DFT results

We ran r2SCAN meta-GGA on Ca4IrIn (space group P-1) and found that its field gradient Vzz (In) is -7.10 ×10²¹ V/m², its field gradient's asymmetry (In) is 0.57, its quadrupole coupling size (In) is 133 MHz and its highest NQR line (In) is 21.5 MHz.
When Zr$_8$C$_2$N$_3$ (space group C2/m) is calculated with r2SCAN meta-GGA, the field gradient Vzz (C) is 0.38 ×10²¹ V/m² and the field gradient's asymmetry (C) is 0.19.
We ran r2SCAN meta-GGA on NaPmCr$_2$O$_8$ (space group I$\bar{4}$m2) and found that its field gradient Vzz (Na) is 0.45 ×10²¹ V/m², its field gradient's asymmetry (Na) is 0.00, its quadrupole coupling size (Na) is 1.14 MHz and its highest NQR line (Na) is 0.569 MHz.
When L12 ScPd3 (space group Pm-3m) is calculated with r2SCAN meta-GGA, the field gradient Vzz (Sc) is 0.00 ×10²¹ V/m².
When BaMg$_2$InGe (space group I4mm) is calculated with r2SCAN meta-GGA, the field gradient Vzz (Ba) is 5.00 ×10²¹ V/m², the field gradient's asymmetry (Ba) is 0.00, the quadrupole coupling size (Ba) is 28.5 MHz, the highest NQR line (Ba) is 14.3 MHz, the field gradient Vzz (Mg) is -0.64 ×10²¹ V/m² and the field gradient's asymmetry (Mg) is 0.79.
We ran r2SCAN meta-GGA on Hf2MoAl (space group P4/mmm) and found that its field gradient Vzz (Hf) is 14.1 ×10²¹ V/m², its field gradient's asymmetry (Hf) is 0.82, its quadrupole coupling size (Hf) is 1145 MHz, its highest NQR line (Hf) is 228 MHz, its field gradient Vzz (Mo) is -2.34 ×10²¹ V/m² and its field gradient's asymmetry (Mo) is 0.00.
When Co$_3$IrSb$_{12}$ (space group R$\bar{3}$) is calculated with r2SCAN meta-GGA, the field gradient Vzz (Co) is -2.00 ×10²¹ V/m², the field gradient's asymmetry (Co) is 0.36, the quadrupole coupling size (Co) is 20.3 MHz and the highest NQR line (Co) is 4.29 MHz.
We ran r2SCAN meta-GGA on Nb2O5 (space group C2) and found that its field gradient Vzz (Nb) is -16.7 ×10²¹ V/m², its field gradient's asymmetry (Nb) is 0.85, its quadrupole coupling size (Nb) is 130 MHz and its highest NQR line (Nb) is 20.3 MHz.
We ran r²SCAN+U on BaNd2CoO5 (space group Immm) and found that its field gradient Vzz (Ba) is -8.25 ×10²¹ V/m², its field gradient's asymmetry (Ba) is 0.83, its quadrupole coupling size (Ba) is 47.1 MHz, its highest NQR line (Ba) is 26.1 MHz, its field gradient Vzz (Co) is 11.8 ×10²¹ V/m² and its field gradient's asymmetry (Co) is 0.34.
When MgIn$_6$Ga$_2$ (space group Immm) is calculated with r2SCAN meta-GGA, the field gradient Vzz (Mg) is 1.29 ×10²¹ V/m², the field gradient's asymmetry (Mg) is 0.23, the quadrupole coupling size (Mg) is 6.19 MHz, the highest NQR line (Mg) is 1.84 MHz, the field gradient Vzz (Ga) is -3.01 ×10²¹ V/m² and the field gradient's asymmetry (Ga) is 0.27.
We ran r2SCAN meta-GGA on In$_5$Ga$_4$Sn (space group Cm) and found that its field gradient Vzz (Sn) is -11.6 ×10²¹ V/m² and its field gradient's asymmetry (Sn) is 0.88.
We ran r2SCAN meta-GGA on Sr$_2$YVO$_6$ (space group C2/m) and found that its field gradient Vzz (Sr) is -3.64 ×10²¹ V/m², its field gradient's asymmetry (Sr) is 0.62, its quadrupole coupling size (Sr) is 26.9 MHz, its highest NQR line (Sr) is 4.34 MHz, its field gradient Vzz (Y) is -2.28 ×10²¹ V/m² and its field gradient's asymmetry (Y) is 0.53.
When MnCrS$_4$ (space group C2/m) is calculated with r²SCAN+rVV10, the field gradient Vzz (Mn) is 0.21 ×10²¹ V/m², the field gradient's asymmetry (Mn) is 0.39, the quadrupole coupling size (Mn) is 1.65 MHz, the highest NQR line (Mn) is 0.482 MHz, the field gradient Vzz (Cr) is -0.23 ×10²¹ V/m² and the field gradient's asymmetry (Cr) is 0.97.
When ordered BaIn$_{0.5}$Ga$_{3.5}$ (space group P$\bar{4}$m2) is calculated with r2SCAN meta-GGA, the field gradient Vzz (Ba) is 4.11 ×10²¹ V/m², the field gradient's asymmetry (Ba) is 0.09, the quadrupole coupling size (Ba) is 23.4 MHz, the highest NQR line (Ba) is 11.7 MHz, the field gradient Vzz (In) is -10.3 ×10²¹ V/m² and the field gradient's asymmetry (In) is 0.00.
We ran r2SCAN meta-GGA on Ac$_3$Ga$_5$SiO$_{14}$ (space group P3) and found that its field gradient Vzz (Ac) is 21.2 ×10²¹ V/m², its field gradient's asymmetry (Ac) is 0.95, its field gradient Vzz (Si) is -1.70 ×10²¹ V/m² and its field gradient's asymmetry (Si) is 0.00.
When K$_2$NaVOF$_5$ (space group I4mm) is calculated with r²SCAN+U, the field gradient Vzz (O) is -2.56 ×10²¹ V/m², the field gradient's asymmetry (O) is 0.00, the quadrupole coupling size (O) is 1.59 MHz and the highest NQR line (O) is 0.476 MHz.